Compound  Symmetry  System  Functional  Elastic constant C44 [GPa]  Poisson's ratio (Hill average)  Longitudinal speed of sound in a polycrystal [km/s]  Transverse speed of sound in a polycrystal [km/s]  Elastic Debye temperature [K]
HfTa2V3N6  P-6m2  -  PET-OMat-S (machine-learned potential)  91.67  0.303  6.656  3.537  548.2
B2 CoGa  Pm-3m  at 3 GPa  DFT (r2SCAN)  132.8  0.321  5.939  3.051  452.9